First-principles data

According to PET-OMAD-S (machine-learned potential), Ge4P5N3 (space group #146) has a bulk modulus B of 93 GPa.
According to rVV10, Mo3S5Se (space group #156) has a bulk modulus B of 56 GPa.
At the PET-OMat-S (machine-learned potential) level, Li2In2SeS3 (space group C2) shows a bulk modulus B of 35 GPa.
According to PBEsol, Sc4AlIn3O12 (space group P-1) has a bulk modulus B of 170 GPa.
According to MACE-MPA-0 (machine-learned potential), NaLi4NBr2 (space group #166) has a bulk modulus B of 36 GPa.
At the PET-MAD-S 1.6 (machine-learned potential) level, Mo4MgGeC2 (space group P-6m2) shows a bulk modulus B of 139 GPa.
According to HSE06, V5Al (space group #65) has a bulk modulus B of 186 GPa.
At the HSE03 level, Pd2Tl3 (space group #164) shows a bulk modulus B of 68 GPa.